Simulation summary

Q: What does r²SCAN+rVV10 give for K2MnHf2Te6 [No. 12]?
A: The Mn spin moment magnitude (with SOC) is 4.45 Bohr magnetons.

Task: estimate the r²SCAN result for Ce6Pa4O19 [No. 8].
Answer: Ce spin moment magnitude (with SOC) 0.79 Bohr magnetons and net μ_spin (SOC) 5.70 μB per formula unit

Q: What does r²SCAN give for LiLa2PtO6 [No. 14]?
A: The Pt spin moment magnitude (with SOC) is 0.22 Bohr magnetons and the net μ_spin (SOC) is 0.68 μB per formula unit.

Task: estimate the r²SCAN result for RbNpTiO5 [No. 15].
Answer: Np spin moment magnitude (with SOC) 1.65 Bohr magnetons and net μ_spin (SOC) 1.89 μB per formula unit

Q: What does r²SCAN+U+rVV10 give for Fe2SnBr8 [C2/m]?
A: The Fe spin moment magnitude (with SOC) is 3.84 Bohr magnetons and the Br spin moment magnitude (with SOC) is 0.13 Bohr magnetons.

Q: What does r²SCAN give for La2Co2Sn [Cmmm]?
A: The Co spin moment magnitude (with SOC) is 1.64 Bohr magnetons.

Q: What does r²SCAN+U give for LiCeSn2Br8 [No. 10]?
A: The Ce spin moment magnitude (with SOC) is 1.00 Bohr magnetons and the net μ_spin (SOC) is 0.99 μB per formula unit.

Q: What does r²SCAN+U give for Ce4ThO9 [No. 82]?
A: The Ce spin moment magnitude (with SOC) is 0.47 Bohr magnetons and the net μ_spin (SOC) is 1.94 μB per formula unit.